{"compound": "zinc-blende gallium(III) phosphide", "system": "palladium on the gallium site (Pd_Ga), total magnetic moment 1 μB for q = -2 and 0 μB for q = -3", "method": "HISS + one-dimensional multiphonon theory with HSE06 coupling", "remark": "such values missed their lab check badly, and real capture can be far faster", "electron trapping cross-section at 300 K, direct multiphonon mechanism, trap charge -2 before capture [cm²]": 1.6e-18}
{"compound": "magnesia", "space_group": "Fm-3m, #225", "system": "rhodium on the magnesium site (Rh_Mg), total magnetic moment 1 μB for q = +2 and 0 μB for q = +1", "method": "HISS + one-dimensional multiphonon theory with HSE06 coupling", "remark": "the carrier changes its orbital on the way; from an extrapolated curve; other routes probably dominate; such values missed their lab check badly, and real capture can be far faster", "direct multiphonon hole capture cross-section at 300 K, charge state +1 [cm²]": 4.9e-22}